Calculated properties

When the Y–N complex (Y_Zr–N_O) in monoclinic zirconia (charge +1, spin 1/2, on the O site with 3 Zr at a mean 2.09 Å, about C1 symmetry, nucleus: Zr with 6 O at 2.07 to 2.28 Å and 1 N at 2.28 Å, 2.28 Å from the atom with the most spin) is calculated with PBEsol on HSE06 geometries (remark: the isotropic part is numerically unsure by about 3 MHz; the isotropic part lacks core polarization), the isotropic ⁹¹Zr hyperfine coupling a is 7.70 MHz.